Calculated properties

the polar Pca2₁ phase of ZrO2 with 6.25 cat.% La and compensating vacancies on 1.56% of O sites, the La filling adjacent cation planes perpendicular to b in turn (fully relaxed (zero stress), Zr30La2O63 supercell, single ferroelectric domain, Voigt axes 1 ∥ long lattice vector and 3 ∥ P counted from fluorite) was studied in DFT-HSE06 (remark: not checked against measurements), where its stiffness matrix element C44 equals 83 GPa, its stiffness matrix element C55 equals 67 GPa and its stiffness matrix element C66 equals 103 GPa.

vacancy-compensated Y-doped Pca2₁ HfO2, Y on 6.25% of cation sites and vacancies on 1.56% of O sites (coherently strained (001) film, +2% biaxial, disorder represented by one Hf30Y2O63 quasirandom cell, single ferroelectric domain, 1-axis long, 3-axis parallel to the fluorite-referenced polarization) was studied in DFT-r2SCAN (remark: not checked against measurements), where its stiffness matrix element C44 equals 83 GPa, its stiffness matrix element C55 equals 54 GPa and its stiffness matrix element C66 equals 96 GPa.

polar orthorhombic (Pca21) HfO2 with La on 6.25% of the cation sites and compensating vacancies on 1.56% of the O sites ((111) film at +2% biaxial strain, one quasi-random Hf30La2O63 cell, single domain, axis 1 the long one and 3 along the polarization as counted from fluorite) was studied in DFT (LDA) (remark: not checked against measurements), where its stiffness matrix element C44 equals 82 GPa, its stiffness matrix element C55 equals 69 GPa and its stiffness matrix element C66 equals 105 GPa.

Within DFT-HSE06, Gd- and Ta-codoped o-Hf0.5Zr0.5O2 (Pca2₁), Gd at 12.5% and Ta at 12.5% of the cation sublattice (at zero stress, single quasirandom Hf12Zr12Gd4Ta4O64 supercell without domain walls, tensor axes: 1 long axis, 3 along P (P = 0 in fluorite)) (remark: not checked against measurements) is found to have a stiffness matrix element C44 of 86 GPa, a stiffness matrix element C55 of 69 GPa and a stiffness matrix element C66 of 114 GPa.

vacancy-compensated Sc-doped Pca2₁ Hf0.5Zr0.5O2, Sc on 6.25% of cation sites and vacancies on 1.56% of O sites (coherently strained (111) film, -3% biaxial, disorder represented by one Hf15Zr15Sc2O63 quasirandom cell, single ferroelectric domain, 1-axis long, 3-axis parallel to the fluorite-referenced polarization) was studied in r2SCAN+rVV10 (remark: not checked against measurements), where its stiffness matrix element C44 equals 88 GPa, its stiffness matrix element C55 equals 95 GPa and its stiffness matrix element C66 equals 130 GPa.

vacancy-compensated Sc-doped Pca2₁ HfO2, Sc on 12.5% of cation sites and vacancies on 3.12% of O sites (at zero stress, single quasirandom Hf28Sc4O62 supercell without domain walls, tensor axes: 1 long axis, 3 along P (P = 0 in fluorite)) was studied in r2SCAN+rVV10 (remark: not checked against measurements), where its stiffness matrix element C44 equals 81 GPa, its stiffness matrix element C55 equals 78 GPa and its stiffness matrix element C66 equals 115 GPa.

polar orthorhombic (Pca21) ZrO2 with Ca on 9.38% of the cation sites and compensating vacancies on 4.69% of the O sites (stress-free, one quasi-random Zr29Ca3O61 cell, single domain, axis 1 the long one and 3 along the polarization as counted from fluorite) was studied in r2SCAN+rVV10 (remark: not checked against measurements; the polar phase is strongly distorted), where its stiffness matrix element C44 equals 66 GPa, its stiffness matrix element C55 equals 63 GPa and its stiffness matrix element C66 equals 77 GPa.

polar orthorhombic (Pca21) ZrO2 with La on 3.12% of the cation sites, Gd on 3.12% of the cation sites and compensating vacancies on 1.56% of the O sites (stress-free, one quasi-random Zr30LaGdO63 cell, single domain, axis 1 the long one and 3 along the polarization as counted from fluorite) was studied in DFT-r2SCAN (remark: not checked against measurements), where its stiffness matrix element C44 equals 81 GPa, its stiffness matrix element C55 equals 75 GPa and its stiffness matrix element C66 equals 107 GPa.

aluminum- and cerium-doped Pca2_1 HfO2 with the two dopants on 12.5% and 6.25% of the cation sites respectively and 3.12% of the O sites vacant for charge compensation (at zero stress, single quasirandom Hf26Al4Ce2O62 supercell without domain walls, tensor axes: 1 long axis, 3 along P (P = 0 in fluorite)) was studied in DFT (LDA) (remark: not checked against measurements), where its stiffness matrix element C44 equals 78 GPa, its stiffness matrix element C55 equals 51 GPa and its stiffness matrix element C66 equals 95 GPa.

Within DFT (LDA), polar orthorhombic (Pca21) HfO2 with Sc on 3.12% of the cation sites and H on 1.56% of the anion sites (at zero stress, single quasirandom Hf31ScO63H supercell without domain walls, tensor axes: 1 long axis, 3 along P (P = 0 in fluorite)) (remark: not checked against measurements) is found to have a stiffness matrix element C44 of 94 GPa, a stiffness matrix element C55 of 100 GPa and a stiffness matrix element C66 of 140 GPa.

Within DFT-PBEsol, the polar o-phase of Hf0.5Zr0.5O2 (Pca2₁) (coherently strained (011) film, +2% biaxial, disorder represented by one Hf16Zr16O64 quasirandom cell, single ferroelectric domain, 1-axis long, 3-axis parallel to the fluorite-referenced polarization) (remark: not checked against measurements) is found to have a stiffness matrix element C44 of 83 GPa, a stiffness matrix element C55 of 71 GPa and a stiffness matrix element C66 of 113 GPa.

Within DFT-r2SCAN, ZrO2:Ge (Pca2₁, Ge on 6.25% of cation sites) (coherently strained (111) film, +2% biaxial, disorder represented by one Zr30Ge2O64 quasirandom cell, single ferroelectric domain, 1-axis long, 3-axis parallel to the fluorite-referenced polarization) (remark: not checked against measurements; the polar phase is strongly distorted) is found to have a stiffness matrix element C44 of 69 GPa, a stiffness matrix element C55 of 2 GPa and a stiffness matrix element C66 of 64 GPa.

vacancy-compensated Y-doped Pca2₁ Hf0.5Zr0.5O2, Y on 6.25% of cation sites and vacancies on 1.56% of O sites (coherently strained (001) film, +3% biaxial, disorder represented by one Hf15Zr15Y2O63 quasirandom cell, single ferroelectric domain, 1-axis long, 3-axis parallel to the fluorite-referenced polarization) was studied in DFT-PBEsol (remark: not checked against measurements), where its stiffness matrix element C44 equals 72 GPa, its stiffness matrix element C55 equals 41 GPa and its stiffness matrix element C66 equals 77 GPa.

Within DFT-HSE06, Sc- and P-codoped o-Hf0.5Zr0.5O2 (Pca2₁), Sc at 3.12% and P at 3.12% of the cation sublattice (at zero stress, single quasirandom Hf15Zr15ScPO64 supercell without domain walls, tensor axes: 1 long axis, 3 along P (P = 0 in fluorite)) (remark: not checked against measurements) is found to have a stiffness matrix element C44 of 87 GPa, a stiffness matrix element C55 of 71 GPa and a stiffness matrix element C66 of 111 GPa.

vacancy-compensated Be-doped Pca2₁ ZrO2, Be on 3.12% of cation sites and vacancies on 1.56% of O sites (coherently strained (111) film, 0% biaxial, disorder represented by one Zr31BeO63 quasirandom cell, single ferroelectric domain, 1-axis long, 3-axis parallel to the fluorite-referenced polarization) was studied in DFT-PBEsol (remark: not checked against measurements), where its stiffness matrix element C44 equals 73 GPa, its stiffness matrix element C55 equals 61 GPa and its stiffness matrix element C66 equals 108 GPa.

Sc- and Ta-codoped o-ZrO2 (Pca2₁), Sc at 12.5% and Ta at 12.5% of the cation sublattice (at zero stress, single quasirandom Zr24Sc4Ta4O64 supercell without domain walls, tensor axes: 1 long axis, 3 along P (P = 0 in fluorite)) was studied in DFT-PBEsol (remark: not checked against measurements), where its stiffness matrix element C44 equals 80 GPa, its stiffness matrix element C55 equals 81 GPa and its stiffness matrix element C66 equals 119 GPa.